First-principles data

r²SCAN+rVV10 run on hexafluorobutadiene adsorbed on a free monolayer of h-BN, not dissociated, surface concentration 0.74E14 cm-2 finished: distortion energy of the surface on adsorption = 0.00 eV, molecular deformation energy on adsorption = 0.06 eV, interaction energy between the deformed adsorbate and the deformed surface = -0.54 eV, dispersion component of the adsorption energy from the nonlocal correlation functional = -0.34 eV
rev-vdW-DF2 run on solid Co(C14H24N2)(C5H5) (C14H24N2 has SMILES C(C=NC1CCCCC1)=NC1CCCCC1), molecular crystal, SG P-1, 2 f.u./primitive cell (remark: this method missed its lab check on differences between like compounds) finished: Δ_subE_ZPE = -2.5 kJ mol⁻¹
BEEF-vdW on rev-vdW-DF2 geometries run on α-cristobalite SiO2(101) surface with 4.9 single silanol groups per nm², ordered monolayer of the silanetriol C12H28O3Si (O-H* + R-Si(OH)3 → O-Si(OH)2R* + H2O, R = dodecyl), 4.9 molecules/nm², 2 per cell (remark: not checked against measurements; the silanes aren't cross-linked) finished: ΔE_rxn per molecule (vs uncoated surface + gas, negative if favourable) = -1.16 eV
r²SCAN run on underdense amorphous InGaZnO4 of density 4.75 g/cm³, O atom (bonded to 1 In and 3 Ga; 3.86 Å from the defect) at interstitial H (charge -1; as a hydroxyl; nearest metals Ga at 2.5 Å, Zn at 2.7 Å, In at 2.8 Å, In at 3.1 Å and In at 3.1 Å) (remark: not checked against measurements; a learned potential made the glass; metals trap two of the electrons, and in HSE06 such forms are almost never as stable as charge +1; includes a lasting rearrangement of the glass; without the cell's charged background, about 0.2 eV higher per unit of positive charge; with the core hole its sign may differ) finished: initial-state O 1s core-level binding energy shift relative to the O average in the defect-free film = 0.75 eV, O 1s BE shift (initial state only, same atom, defective minus pristine) = -0.03 eV